DFT results

We ran HSE06 hybrid DFT on tetragonal Ca2HgNP (P4/mmm) and found that its volume per atom is 19.8 Å^3/atom.
We ran PET-OMat-S+D3(BJ) (machine-learned potential) on Hf2SnSSe5 (Cm) (+3% uniaxial strain along [010]) (remark: without LO-TO splitting) and found that its highest Γ-point phonon frequency is 282 cm⁻¹.
We ran optB88-vdW on trigonal Cs2AgRhCl6 (P-3m1) and found that its C33 is 28.66 GPa, its C44 is 2.25 GPa, its Poisson's ratio (Hill) is 0.320, its isotropic aggregate VP is 2.425 km/s, its transverse sound velocity vt of the polycrystalline aggregate is 1.248 km/s and its Debye temperature derived from elastic moduli is 136.5 K.
When tetragonal LaAgMo2O8 (I-4) ((001) plane strained biaxially by +1.5%) is calculated with DFT (PBEsol), the low-frequency dielectric constant is 14.8.
We ran DFT (PBEsol) on Cu3YAl2O6 (C2/m) and found that its average ε∞ is 5.621 and its polarization-averaged long-wavelength refractive index is 2.371.
When tetragonal TaPd2Ni (P4/mmm) ((001) plane strained biaxially by -2.4%) is calculated with r2SCAN meta-GGA, the ε⊥ (normal to the (001) plane) is 2.587 %.
We ran DFT (PBEsol) on Li2RbPS4 (I-42m) and found that its Debye temperature derived from elastic moduli is 296.5 K.
We ran DFT (PBEsol) on rhombohedral NaLi2BiBr6 (R-3) (remark: without LO-TO splitting) and found that its highest Γ-point phonon frequency is 262 cm⁻¹.
When tetragonal RbCoSe2 (I-4m2) is calculated with PBEsol+SOC, the density of states within about 0.2 eV of the Fermi energy is 0.911 states/eV per atom.
When rhombohedral RuPt2Al4 (R-3m) (-1% axial strain in the [0001] direction) is calculated with HSE12s+SOC, the density of states within about 0.2 eV of the Fermi energy is 0.220 states/eV per atom, the total energy per atom referenced to zero strain is 1.255 meV/atom and the stress along the uniaxial loading direction (positive for tension) is -2.670 GPa.
We ran HSE06+D3(BJ) on trigonal SnMo3S5Te3 (P3m1) and found that its C44 is 19.62 GPa and its Poisson's ratio (Hill) is 0.217.
We ran DFT-LDA on ScAu2NiB (P4/mmm) and found that its theoretical VBM–CBM gap is 0.00 eV.
When trigonal Sr3CaTa2O9 (P-3m1) is calculated with r2SCAN+D3(BJ), the hole conductivity effective mass (directional harmonic mean) is 1.397 m₀ and the largest normal-mode wavenumber at the simulation cell's Brillouin-zone center is 888.6 cm⁻¹.
We ran DFT (PBEsol) on tetragonal MgAuPd2 (P4/mmm) and found that its C13 is 135.2 GPa, its C33 is 187.8 GPa, its C44 is 84.67 GPa, its Poisson's ratio (Hill) is 0.339, its isotropic aggregate VP is 4.346 km/s and its transverse sound velocity vt of the polycrystalline aggregate is 2.145 km/s.
When trigonal NaLi2YSb2 (P-3m1) is calculated with DFT (PBEsol), the density of states within about 0.2 eV of the Fermi energy is 0.075 states/eV per atom, the arithmetic mean of the Voigt and Reuss shear moduli is 35.66 GPa, the isotropic Young's modulus in the Voigt–Reuss–Hill (VRH) scheme is 83.56 GPa, the C11 is 98.63 GPa, the C12 is 19.46 GPa and the C13 is 21.04 GPa.
When monoclinic BaMgB2O5 (C2) is calculated with r2SCAN+D3(BJ) (remark: without LO-TO splitting), the highest Γ-point phonon frequency is 1381 cm⁻¹.
We ran SevenNet-0 (machine-learned potential) on Ir3CuAl4 (P4/mmm) and found that its incompressibility is 181 GPa.
When orthorhombic SrCa3Te2S2 (Cmmm) is calculated with WC, the CBM effective mass is 0.34 m₀.
When KSrMgIn (F-43m) is calculated with HSE06 hybrid DFT (remark: doubtful: it includes the strain energy of another functional's geometry), the enthalpy of formation is 0.02 eV per atom.
Experimentally, W2C (P-3m1) has a formation enthalpy of -26.4 kJ/mol (298 K). When anti-CdI2-type W2C is calculated with MACE-MPA-0 (machine-learned potential), the enthalpy of formation is 0.01 eV per atom.
When orthorhombic AgPtCuAl (Pmmm) is calculated with SevenNet-l3i5 (machine-learned potential) (remark: without LO-TO splitting), the highest Γ-point phonon frequency is 235 cm⁻¹.
When monoclinic InGaAl4N6 (Cm) is calculated with r2SCAN meta-GGA (remark: doubtful), the hole conductivity effective mass (directional harmonic mean) is 0.968 m₀.
We ran r2SCAN meta-GGA on Ti2ZnGe3 (Amm2) (+2% biaxial strain in the (100) plane) and found that its maximum first-shell bond length around titanium is 3.277 Å and its ε⊥ (normal to the (100) plane) is -1.403 %.
When monoclinic Cd2MgHg2ZnS6 (Cm) ((001) plane strained biaxially by -1%) is calculated with DFT (PBEsol), the lowest zone-centre optic mode frequency (negative when imaginary) is 23.87 cm⁻¹.
We ran rev-vdW-DF2 on In3AlAs4 (Pmm2) (remark: doubtful: it includes the strain energy of another functional's geometry) and found that its enthalpy of formation is -0.26 eV per atom.
We ran EAM (force field) on tetragonal Ti5CuAl4 (P4/mmm) and found that its arithmetic mean of the Voigt and Reuss shear moduli is 25.63 GPa, its isotropic Young's modulus in the Voigt–Reuss–Hill (VRH) scheme is 69.12 GPa, its C11 is 133.4 GPa, its C12 is 44.10 GPa, its C13 is 64.14 GPa and its C33 is 82.60 GPa.
We ran r2SCAN meta-GGA on cubic MgHfPd2 (Fm-3m) and found that its C44 is 57.80 GPa, its Poisson's ratio (Hill) is 0.358, its isotropic aggregate VP is 4.443 km/s, its transverse sound velocity vt of the polycrystalline aggregate is 2.090 km/s and its Debye temperature derived from elastic moduli is 272.8 K.
When orthorhombic MnB4 (Pnnm) is calculated with HSE06 hybrid DFT, the theoretical VBM–CBM gap is 0.00 eV.
When Rb2ZnCl4 (I4/mmm) is calculated with PET-MAD-S 1.6 (machine-learned potential), the enthalpy of formation is -1.90 eV per atom.
When trigonal NaCu3SSe (P3m1) is calculated with HSE06 hybrid DFT, the theoretical smallest valence-to-conduction band gap at the same k-point is 2.308 eV, the hole conductivity effective mass (directional harmonic mean) is 0.647 m₀, the arithmetic mean of the Voigt and Reuss shear moduli is 5.56 GPa, the isotropic Young's modulus in the Voigt–Reuss–Hill (VRH) scheme is 15.15 GPa, the C11 is 34.14 GPa and the C12 is 20.31 GPa.
We ran HSE06 hybrid DFT on Nb4VCrMn6 (I4/mmm) and found that its theoretical VBM–CBM gap is 0.00 eV.
We ran HSE06 hybrid DFT on tetragonal BaAl2Te4 (I422) and found that its theoretical VBM–CBM gap is 2.30 eV.